{"formula": "CsAg2YCl6", "sg": "R-3", "xc": "PBEsol", "lowest optical phonon at the zone centre (negative if imaginary) [cm⁻¹]": 28.20, "mean electronic relative permittivity": 2.944, "long-wavelength refractive index (mean over directions)": 1.716, "birefringence (extraordinary less ordinary index)": -0.171}
{"formula": "NaSbSe2", "sg": "R-3m", "case": "(11-20)-plane biaxial strain: +0.75%", "xc": "HSE06", "lowest optical phonon at the zone centre (negative if imaginary) [cm⁻¹]": 17.18}
{"formula": "Zn5HgSe6", "sg": "C222", "xc": "Stillinger-Weber (force field)", "lowest optical phonon at the zone centre (negative if imaginary) [cm⁻¹]": 69.33}
{"formula": "Ca4SbTe2Cl", "sg": "I4/mmm", "xc": "PBEsol", "lowest optical phonon at the zone centre (negative if imaginary) [cm⁻¹]": 34.17}
{"formula": "TaRu5Si4", "sg": "P4/mmm", "case": "at 8 GPa", "xc": "HSEsol", "lowest optical phonon at the zone centre (negative if imaginary) [cm⁻¹]": 29.89}
{"formula": "Mo2AgLaO8", "sg": "I-4", "case": "under an applied pressure of 5 GPa", "xc": "r2SCAN", "lowest optical phonon at the zone centre (negative if imaginary) [cm⁻¹]": 81.89, "mean electronic relative permittivity": 4.743, "long-wavelength refractive index (mean over directions)": 2.178, "birefringence (extraordinary less ordinary index)": -0.042}
{"formula": "TiP", "sg": "P-6m2", "xc": "MACE-MPA-0 (machine-learned potential)", "lowest optical phonon at the zone centre (negative if imaginary) [cm⁻¹]": 233.8}
{"formula": "VAgLiKTe4", "sg": "I-4", "xc": "r2SCAN", "lowest optical phonon at the zone centre (negative if imaginary) [cm⁻¹]": 29.11}